Crystal, Symmetry, Theory, Formation enthalpy [eV per atom]
RbGaF4, Pmmn, r2SCAN, -3.02
RbSb(BO3)2, "R-3, #148", r2SCAN, -2.21
TlSrOBr, P21/m, r²SCAN+rVV10, -1.93
Ir4Hg2B3, "Amm2, #38", r²SCAN+rVV10, -0.10
BaLa5In2, "P4/mmm, #123", r²SCAN+rVV10, -0.32
AcS, Cmcm, r2SCAN, -2.05
Cs3CaCl5, "I4/mcm, #140", r2SCAN, -2.37
Li2GeTeO6, "R3, #146", r2SCAN, -1.74
CsCl-type LiAu, Pm-3m, r2SCAN, -0.54
Heusler Rh2MnPb, -, r2SCAN, -0.28
BaPtP, "P213, #198", r2SCAN, -1.26
GdSBr, "R-3m, #166", r²SCAN+rVV10, -2.22
Co2Ga3, "P-3m1, #164", r2SCAN, -0.16
half-Heusler HfIrSb, -, r²SCAN+rVV10, -1.03
PbCu2SiS4, "Cc, #9", r2SCAN, -0.54
La3Mg3Ni2Al, "P-62m, #189", r2SCAN, -0.22
ScOF, "Fddd, #70", r2SCAN, -4.00
NdNiCuSi2, "I-4m2, #119", r2SCAN, -0.72
ScRuGa3, "Pm-3m, #221", r2SCAN, -0.61
TiOBr2, "C2/m, #12", HSE06+D3, -1.97
AuCu3-type YIn3, Pm-3m, PBE, -0.43
Li2Be3S4, "P-4m2, #115", r2SCAN, -1.25
LaGdAl2O6, "R32, #155", r2SCAN, -3.58
GdPdZn, "P-62m, #189", r2SCAN, -0.71
PbV2O7, R-3, r²SCAN+U, -1.93
SmPaO4, "P4/mmm, #123", r2SCAN, -3.98
Ba2RhPt, "P-3m1, #164", r2SCAN, -0.53
TlCdBr3, "Pnma, #62", r²SCAN+rVV10, -1.03
O1-CoO2, -, r²SCAN+U, -0.83
Pb2(SO3)(SO4), "Pm, #6", r2SCAN, -1.47
CaLa2PtGe2, "Cmcm, #63", r2SCAN, -0.99
Sr2Ir, "I4/mcm, #140", PBE, -0.09